Computed values

AuCuAl$_{2}$ (space group P2$_{1}$/m) was studied in GGA-PBEsol, where its shortest distance between two atoms equals 2.436 Å. A (11-20) film of ordered In$_{0.5}$Ga$_{0.5}$Sb (ca. 9 Å thick, outermost antimony exchanged for phosphorus) was studied in HSE06@PBE, where its ionization potential equals 5.24 eV. In$_{2}$GaAlAs$_{4}$(0 1 0) surface (space group Cm) (slab thickness = 10.5 Å) was studied in GGA-PBE, where its electron affinity equals 4.13 eV. Zr$_{2}$TaC$_{3}$(10$\bar{1}$0) surface (space group P$\bar{3}$m1) (slab thickness = 11.2 Å) was studied in r²SCAN, where its mean distance to the nearest neighbour equals 2.191 Å, its distance between the film's outermost nuclei equals 10.05 Å and its shortest distance between two atoms equals 2.058 Å.